Within RPBE, a regular hafnium–oxygen bond near the interface of HfO2 on GaAs(110) (1.8 Å into the amorphous HfO2 from interface 1, the upper (110) face of GaAs against HfO2, total charge 0, reaction: Hf-O + H2 → Hf-H + H-O) (remark: one path at one site in one model; the products have a lower arrangement; not checked against measurements) is found to have a reverse activation energy of 0.23 eV.

The reaction AlCl3* + PEt3(g) → AlCl3(PEt3)* at a top Al atom (originally bonded to 3 O) on adsorbate-free α-Al2O3(0001) (1.37 nm^2 surface supercell) was studied in HSE06-D3(BJ)//r²SCAN+rVV10 (remark: not checked against measurements; a state may be metastable), where its reaction energy of the ligand uptake step equals 0.69 eV.

Within ωB97M-V/SMD//B3LYP-D4, the aqueous oxidation of the Si-Si bond of SiF3-SiH2SiH3 (a cluster model of silicon) by H2O2 (3 further explicit waters, etchant at 1 mol/L, multistep oxidation) (remark: this method missed its lab check; the change with temperature is unreliable) is found to have a maximum Gibbs energy rise from the reactants or any minimum to a later transition state at 80 °C of 69.4 kJ mol⁻¹ and a log10 k (Eyring, per bond, k in s⁻¹, 80 °C, 1 M etchant) of 2.6.

the aqueous complexation of [Pd(C2H7NO)(H2O)2]²⁺ by C2H7NO yielding [Pd(C2H7NO)2]²⁺ + 2 H2O (ligand, in any protonation state: ethanolamine) was studied in ωB97M-V/SMD//B3LYP-D4 with 12 explicit outer waters (remark: this method missed its lab check; the method's mean absolute error on like measurements is 2.5 log units), where its common logarithm of the equilibrium binding constant at 25 °C equals 11.2 and its standard Gibbs free energy of reaction at 25 °C equals -63.8 kJ mol⁻¹.

α-Ga2O3 (R-3c) with Si/(Si+Ga) = 3.12% (1.3×10²¹ cm⁻³) (periodic neutral impurities, r2SCAN lattice of the undoped host, spin-orbit coupling neglected) was studied in TASK on r²SCAN geometries (remark: not checked against measurements), where its free-electron count per dopant equals 1.

Within ωB97M-V/SMD//B3LYP-D4, the third intermediate in the aqueous cleavage of the Zr-O bond of Zr(OSiH3)2(OH)-OSiH3 (a cluster model of a silicate of Zr) by H2O2 (keeping its O-O bond) (3 further explicit waters, etchant at 1 mol/L, a path on which the metal first binds the new group; at this point: with the bond whole and a new group other than water on the metal) is found to have a Zr(central)–O(leaving) Wiberg index of 0.28, a q_IAO(central Zr) of 1.65 e and a partial charge on the leaving oxygen from intrinsic atomic orbital analysis of -0.85 e.

Within LDA on r²SCAN+rVV10 geometries, an MFM capacitor at 0 V (ferroelectric: tetragonal P4mm BaTiO3 (001), both electrodes: Pt (001)) (17 cation planes thick, ending in TiO2, fcc Pt strained to fit the film, abrupt single-domain model, with Al in place of all the outermost cations at its top interface, polarized toward the top interface, reached by spontaneous reversal from the opposite polarity) (remark: not checked against measurements; carriers spilled into the film in r2SCAN+rVV10, so barriers and fields reflect a pinned band edge, not the interface; carriers spilled into the film in r2SCAN+rVV10, so barriers and fields reflect a pinned band edge, not the interface in the reference capacitor) is found to have a shift of the top interface's electron barrier from the stoichiometric interface's (with the stoichiometric capacitor polarized the opposite way) of -0.42 eV.

the gas-phase ligand-exchange reaction SiH(CH2CH3)(CH3)2 + Zn(C2H5)2 → SiH(CH2CH3)2(CH3) + Zn(C2H5)(CH3) was studied in transition-state theory with Eckart tunneling on PW6B95-D3(BJ)//ωB97X-D3(BJ) (remark: not checked against measurements), where its log10 of the high-pressure-limit rate constant (cm³ molecule⁻¹ s⁻¹) at 100 °C equals -42.1, its log10 of the high-pressure-limit rate constant (cm³ molecule⁻¹ s⁻¹) at 200 °C equals -36.8, its log10 of the high-pressure-limit rate constant (cm³ molecule⁻¹ s⁻¹) at 300 °C equals -33.3 and its log10 of the high-pressure-limit rate constant (cm³ molecule⁻¹ s⁻¹) at 400 °C equals -30.8.